Calculated properties

HgZn4S2Te3 [#8], -1.5% biaxial strain parallel to (001)
functional: CHGNet 0.3.0+D3(BJ) (machine-learned potential)
mean atomic volume: 25.6 Å^3/atom

Be4HgTe5 [#119]
functional: HSE06
computed minimum direct band gap: 2.254 eV
hole effective mass m_h* harmonically averaged over directions: 0.329 m_e
median optical transition energy: 5.671 eV

Cd2HfTiO6 [#146], uniaxial [0001] strain of +1.5%
functional: N12
mean atomic volume: 12.4 Å^3/atom

TiMoN2 [#164]
functional: r2SCAN
density ρ: 7.253 g/cc
mean NN distance: 2.138 Å
lattice parameter a: 2.863 Å
lattice constant c: 5.542 Å
average nearest-neighbor distance at the 6-coordinate Ti site: 2.118 Å

InAl3O6 [#12]
functional: r2SCAN
electron effective mass m*: 0.37 m_e

TiSiC2 [#186], uniaxial [11-20] strain of -1.5%
functional: r2SCAN
mean atomic volume: 11.6 Å^3/atom

GeSi2 [#164], (0001) biaxial strain, ε_∥ = +2.4%, ε_⊥ = 0
functional: HSE06
computed minimum direct band gap: 0.805 eV
E(ε) − E(0): 16.32 meV atom⁻¹
half-trace of the in-plane stress tensor (compression negative): 5.106 GPa

Mg2HfBiO6 [#146], -2.4% biaxial strain parallel to (0001)
functional: r2SCAN
lattice parameter a: 5.235 Å
lattice constant c: 14.65 Å
density ρ: 7.625 g/cc
mean NN distance: 2.031 Å
smallest first-neighbour distance of bismuth: 2.175 Å
distance from bismuth to the furthest atom in its first coordination sphere: 2.312 Å

GeMg3O4 [R-3m]
functional: SevenNet-0 (machine-learned potential)
mean atomic volume: 10.5 Å^3/atom

Pt2NiAl3 [#122]
functional: PBEsol
spectral reflectance at 589 nm: 62.00 %
optical constant n at 589 nm: 2.633
imaginary part of the refractive index at 589 nm: 3.810
optical constant n at 193 nm: 1.055
imaginary part of the refractive index at 193 nm: 1.821

AuPAs [#198]
functional: WC
electronic DOS in a window of about ±0.4 eV centered on the Fermi energy: 0.419 states/eV per atom

Ga5Al3Se5S3 [P3m1]
functional: GLLB-SC
hole effective mass m_h* harmonically averaged over directions: 0.673 m_e